Simulation summary

amorphous InGaZnO4, In atom (with a share of the trapped electrons; neighbours O at 2.13, 2.15, 2.17 and 2.22 Å; nearest metal Ga at 2.74 Å; 5.53 Å from the defect) at interstitial H (charge -1; as a hydroxyl; nearest metals Ga at 2.5 Å, Ga at 2.7 Å, In at 2.7 Å, Zn at 2.7 Å and Ga at 2.8 Å) by r2SCAN (remark: a learned potential made the glass; it may ionize in a larger cell; metals trap two of the electrons, and in HSE06 such forms are almost never as stable as charge +1; includes a lasting rearrangement of the glass) → increase in s-electron count within the atomic sphere relative to the same atom without the defect 0.06